r2SCAN run on 4H-silicon carbide, nearest-neighbor H_{i}–Al_{Si} pair, 4H polytype, charge 0, Cs symmetry, local vibrational mode: the 2nd highest of 4, a bend or wag of H across its bond to C finished: isotope shift of the harmonic wavenumber (D in place of the defect's H) = -317.9 cm-1, harmonic H/D wavenumber ratio (D in place of the defect's H) = 1.317, isotope shift of the harmonic wavenumber (¹³C in place of ¹²C at a C 1.10 Å from the defect's H) = -4.3 cm-1
r2SCAN run on diamond cubic Si (Fd-3m), B on Si's site next to N on Si's site, charge -1, C3v symmetry, local vibrational mode: the 2nd highest of 2, 2-fold degenerate finished: isotope shift of the harmonic wavenumber (¹⁵N in place of ¹⁴N at the defect's N) = -17.7 cm-1
r2SCAN run on baddeleyite-type hafnium oxide, nearest-neighbor H_{i}–Si_{Hf} pair, charge +1, C1 symmetry, local vibrational mode: the 2nd highest of 6, a bend or wag of H across its bond to O finished: isotope shift of the harmonic wavenumber (¹⁸O in place of ¹⁶O at an O 0.99 Å from the defect's H) = -1.8 cm-1
r2SCAN run on wurtzite GaN (P63mc), Ge on Ga's site next to Li on Ga's site, charge -1, Cs symmetry, local vibrational mode: the highest of 8, mostly of atoms other than the defect's Li (remark: may lie within the host's longitudinal optical band) finished: isotope shift of the harmonic wavenumber (¹⁵N in place of ¹⁴N at an N 2.08 Å from the defect's Li) = -15.4 cm-1